* ordered In$_{0.4}$Al$_{0.6}$N (I$\bar{4}$m2, tetragonal): hybrid DFT (HSE06) atomic volume 12.2 A^3/atom